First-principles data

RPBE//r²SCAN+rVV10 run on otherwise H-covered Ge(110), reaction SiH3CH3(g) → SiH3* + CH3* (dissociative adsorption) at two bonded surface atoms (bare Ge and bare Ge), 1.36 nm² cell (remark: not checked against measurements) finished: adsorption energy of the reactant before it reacts (negative values mean binding) = 0.18 eV, E_rxn (product vs. separated reactants) = -0.47 eV
RPBE//r²SCAN+rVV10 run on H/Si(001)-(2×1), H-covered everywhere but the reaction site, reaction H2O(g) → OH* + H* (dissociative adsorption) at the two atoms of one dimer (bare Ge and bare Ge), surface cell area 2.36 nm² (remark: not checked against measurements) finished: adsorption energy of the reactant before it reacts (negative values mean binding) = -0.23 eV, E_rxn (product vs. separated reactants) = -0.90 eV